hexagonal Mn3Ga (P63/mmc, no. 194) was studied in LDA, where its magnetic moment equals 0.59 μ_B/atom. Experiment gives Mn3Ga (D0_22, I4/mmm) a saturation moment per atom of 0.1 μB.
hexagonal UIr3B2 (P6/mmm, no. 191) was studied in PBEsol+SOC, where its magnetic moment equals 0.26 μ_B/atom.
Within PBEsol, orthorhombic TiV2CrN4 (Imma, no. 74) (Imma order with 62% unlike pairs) (remark: doubtful) is found to have a magnetic moment of 0.15 μ_B/atom.
Within HSE06, monoclinic Pd3PtNi6 (Cm, no. 8) (Cm order with 41% unlike pairs) is found to have a magnetic moment of 0.75 μ_B/atom.
L10 MnGa (P4/mmm, no. 123) was studied in LDA (remark: not the ground state), where its magnetic moment equals 0.00 μ_B/atom.
Within PBEsol, AcFeO6Br (P312) is found to have a magnetic moment of 0.22 μ_B/atom.
Within LDA, Ti3Ta2AlC2 (P3m1) (on the lattice of Zr3Ta2AlC2) is found to have a magnetic moment of 0.00 μ_B/atom.
tetragonal CrPt2Al (P4/mmm, no. 123) (on the lattice of CrPt2Ga) was studied in LDA, where its magnetic moment equals 0.00 μ_B/atom.
Within PBEsol, hexagonal vanadium monoselenide (P63/mmc, no. 194) (+0.8% uniaxial strain along [1-100]) (remark: not the ground state) is found to have a magnetic moment of 1.02 μ_B/atom.
Within OFR2, bcc Fe (Im-3m) (+1% biaxial strain in the (110) plane) is found to have a magnetic moment of 2.18 μ_B/atom. Measurements on unstrained Fe (Im-3m) find a saturation moment per atom of 2.22 μB (from saturation magnetisation).
orthorhombic Fe2PtNi5 (Cmmm, no. 65) was studied in LDA, where its magnetic moment equals 1.14 μ_B/atom.
Within HSE06, tetragonal Ag2Cu2O3 (I41/amd, no. 141) (at 3 GPa) (remark: doubtful) is found to have a magnetic moment of 0.28 μ_B/atom.